Computed values

We ran r2SCAN+rVV10 on Cs4RbBiNbO3 [Pnnm] (remark: with most of the surface rearranged) and found that its crystal elongation from the Wulff construction is 1.31, its Wulff shape flatness is 1.02, its percentage area of the main crystallographic form in the equilibrium habit is 36 %, its Wulff-averaged surface energy is 0.21 J/m², its 5 nm particle formation energy is -1.502 eV atom⁻¹ and its Wulff shape sphericity Ψ is 0.92. We ran r2SCAN+rVV10 on Ba1 Ir1 La2 [R3m] and found that its crystal elongation from the Wulff construction is 1, its Wulff shape flatness is 1.59, its percentage area of the main crystallographic form in the equilibrium habit is 36 %, its Wulff-averaged surface energy is 0.61 J/m² and its Wulff shape sphericity Ψ is 0.88. When Cs1 O2 Sc1 [P6_3/mmc] is calculated with r²SCAN, the crystal elongation from the Wulff construction is 1, the Wulff shape flatness is 1.48, the percentage area of the main crystallographic form in the equilibrium habit is 67 %, the Wulff-averaged surface energy is 0.27 J/m², the 5 nm particle formation energy is -2.763 eV atom⁻¹ and the Wulff shape sphericity Ψ is 0.89. When C4 Ca1 Hg1 [P6/mmm] is calculated with r2SCAN+rVV10 (remark: with most of the surface rearranged), the crystal elongation from the Wulff construction is 1, the Wulff shape flatness is 3.26, the Wulff-averaged surface energy is 0.95 J/m² and the 5 nm particle formation energy is -0.044 eV atom⁻¹. When La6TaO12 [R-3] is calculated with r²SCAN, the crystal elongation from the Wulff construction is 1.11, the Wulff shape flatness is 1, the percentage area of the main crystallographic form in the equilibrium habit is 75 %, the Wulff-averaged surface energy is 0.66 J/m², the 5 nm particle formation energy is -3.434 eV atom⁻¹ and the Wulff shape sphericity Ψ is 0.86. We ran r2SCAN+rVV10 on paratellurite (TeO2) and found that its crystal elongation from the Wulff construction is 1.11, its Wulff shape flatness is 1, its percentage area of the main crystallographic form in the equilibrium habit is 95 %, its Wulff-averaged surface energy is 0.54 J/m², its 5 nm particle formation energy is -1.053 eV atom⁻¹ and its Wulff shape sphericity Ψ is 0.87. When Y5HfN6 [C2/m] is calculated with r²SCAN, the crystal elongation from the Wulff construction is 1, the Wulff shape flatness is 1, the percentage area of the main crystallographic form in the equilibrium habit is 67 %, the Wulff-averaged surface energy is 1.22 J/m², the 5 nm particle formation energy is -1.822 eV atom⁻¹ and the Wulff shape sphericity Ψ is 0.81. When Hg1 Se26 Sn13 [P-1] is calculated with r2SCAN+rVV10, the crystal elongation from the Wulff construction is 1.02, the Wulff shape flatness is 2.79, the percentage area of the main crystallographic form in the equilibrium habit is 53 %, the Wulff-averaged surface energy is 0.29 J/m², the 5 nm particle formation energy is -0.348 eV atom⁻¹ and the Wulff shape sphericity Ψ is 0.77.